We ran HSE06 on Cr at an interstitial site in zinc-blende ZnTe (chemical potentials referenced to the elemental phases) (remark: a lower state may be missing; a hybrid suits this metal reservoir poorly; not checked against measurements) and found that its defect formation energy E^f for a mid-gap Fermi level is 1.35 eV, its stable charge state q at midgap E<sub>F</sub> is 1 e, its defect formation energy of the +2 charge state for E<sub>F</sub> at the valence band edge is 0.02 eV and its defect formation energy of the +1 charge state for E<sub>F</sub> at the valence band edge is 0.18 eV.
When the surface reaction MoO(NH<sub>2</sub>)Cl<sub>3</sub>(ads) → MoO(HCl)(NH)Cl<sub>2</sub>(ads) on Mo/N-terminated β-Mo<sub>2</sub>N(001) is calculated with rev-vdW-DF2 (remark: this method puts whole depositions too far uphill), the reaction energy E<sub>rxn</sub>, non-interacting separate adsorbates is 1.39 eV.
We ran HSE06 on r2SCAN+rVV10 geometries on wurtzite Al0.75Sc0.25N with Ga on 50% of the cation sites (stress-free, one quasi-random Ga24Sc12Al12N48 cell, uniform polarization reversal through the layered hexagonal structure) and found that its calculated band-gap energy (at the transition state) is 3.2 eV.
When the gas-phase electron-impact dissociative ionization e + SF<sub>4</sub>Br → SF<sub>3</sub>Br⁺ + F + 2e is calculated with r2SCAN-D4//ωB97X-D3(BJ) (remark: not checked against measurements; a species has a lower, rearranged form; the neutral has a lower form), the thermodynamic energy threshold E<sub>thr</sub> at 0 K is 11.66 eV.
We ran RPBE on r2SCAN+rVV10 geometries on one Re atom on a perfect, vacancy-free 1T-SnS<sub>2</sub> ML sheet (freestanding) (remark: not checked against measurements) and found that its energy barrier for passing through the monolayer from its lowest-energy site is 3.88 eV.
We ran ωB97M-V//ωB97X-D3(BJ) on the gas-phase dissociation HfCl3(OMe)⁻ → HfCl3⁻ + OCH3 (remark: not checked against measurements) and found that its ΔE<sub>diss</sub>(0 K) is 4.62 eV.
When adsorption structure of BF<sub>3</sub> on unterminated cubic TaN(100), distorted (not dissociated, surface concentration 0.65E14 cm-2) is calculated with vdW-DF2 (remark: the same calculation in r2SCAN+rVV10 missed its lab check; the clean slab has a lower form in this method; the thin slab distorts; the surface is metastable, as it has a lower form), the adsorbate binding energy E<sub>b</sub> (more negative = stronger binding) is -1.56 eV.
When Si on Ti's site in TiSi in Pnma is calculated with RPBE + dilute-defect thermodynamics with r2SCAN vibrations (remark: not checked against measurements), the log10 of the equilibrium defect concentration per lattice site at 400 °C in the stoichiometric crystal is -21.8, the log10 of the equilibrium defect concentration per lattice site at 400 °C with 0.2 at.% excess Si is -2.7 and the log10 of the equilibrium defect concentration per lattice site at 400 °C with 0.2 at.% excess Ti is -41.2.
We ran RPBE//rev-vdW-DF2 on chain-C6 adsorbed on Si-terminated NbSi2(10-12) (chain-C6: a chain of bare carbon atoms) (remark: the same calculation in rev-vdW-DF2 missed its lab check) and found that its formation energy referenced to gas-phase CH<sub>4</sub> and H<sub>2</sub> is 10.80 eV.
We ran r2SCAN on r2SCAN+rVV10 geometries on an unsupported orthorhombic TiO<sub>2</sub>(001) film (α-PbO<sub>2</sub> type, Pbcn, 10 cation layers) (Miller indices referred to a 4.5 × 5.5 × 4.9 Å cell, clean surface) (remark: not checked against measurements; these methods wrongly put other TiO2 phases below rutile) and found that its E − E<sub>bulk</sub>(rutile, P42/mnm) is 185.1 meV per cation and its energy of the parent bulk crystal relative to bulk rutile (P42/mnm) is -19.5 meV per cation.
When a Cl–N defect pair (Cl<sub>Se</sub>–N<sub>Se</sub>) in 2H-tungsten diselenide (polytype 2H, measured unit-cell dimensions, charge q = 0) is calculated with r2SCAN (remark: such values missed their lab check, which had only other elements), the mean initial-state W 4f binding energy shift of 3 atoms at 1.8 Å from the defect centre, relative to the pristine crystal is 0.36 eV, the mean initial-state Se 3d binding energy shift of 6 atoms at 3.5 Å from the defect centre, relative to the pristine crystal is 0.01 eV, the mean initial-state Se 3d binding energy shift of 4 atoms at 3.8 Å from the defect centre, relative to the pristine crystal is 0.04 eV and the mean initial-state Se 3d binding energy shift of 2 atoms at 3.9 Å from the defect centre, relative to the pristine crystal is 0.04 eV.
When the reaction CH3CCHCCH2* → CH3CCHCCH* + H* on Si-terminated NiSi2(111) is calculated with optB88-vdW//rev-vdW-DF2 (remark: the same calculation in rev-vdW-DF2 missed its lab check), the energy barrier for the surface reaction from the adsorbed initial state is 1.36 eV.
When OH overlayer on δ-Ni<sub>2</sub>Si(100) with Ni termination (Miller indices for b < a < c) (in-plane cell area 1.05 nm²) is calculated with RPBE//rev-vdW-DF2 (remark: not checked against measurements), the mean energy of formation per adsorbate from H<sub>2</sub>O(g) and H<sub>2</sub>(g) at 1.0 per nm² is -0.26 eV, the mean energy of formation per adsorbate from H<sub>2</sub>O(g) and H<sub>2</sub>(g) at 3.8 per nm² is -0.30 eV and the mean energy of formation per adsorbate from H<sub>2</sub>O(g) and H<sub>2</sub>(g) at 5.7 per nm² is -0.21 eV.
When WF6 adsorbed on a full inhibitor layer of butanethiol (bound by BuSH → C4H9S* + ½ H2; 5.6 per nm²) on bare TiN(100) (1.78 nm² cell) is calculated with r2SCAN+rVV10 (remark: not checked against measurements; its electronic state is in doubt; the reference layer relaxed to a lower form), the adsorption energy of the intact molecule, negative when bound is -0.48 eV.
When the gas-phase dissociative electron attachment e⁻ + ZnCl2(PMe3) → ZnCl2⁻ + PMe3 is calculated with ωB97M-V//ωB97X-D3(BJ) (remark: not checked against measurements), the thermodynamic energy threshold E<sub>thr</sub> at 0 K is -0.09 eV.
We ran PBEsol ΔSCF on r2SCAN+rVV10 geometries on an N atom (in C6H18HfN3; bonded to 2 C and Hf) of the adsorbed product of the step Hf(NMe2)4 → Hf(NMe2)3* + NMe2* on bare Ir(111) (coverage 0.98 per nm²) (remark: its lab check passed, but had no case like this; the product may have lower forms; the hole is probably overscreened in this small cell) and found that its BE(N 1s) relative to the Fermi edge with single-line experimental calibration is 398.13 eV.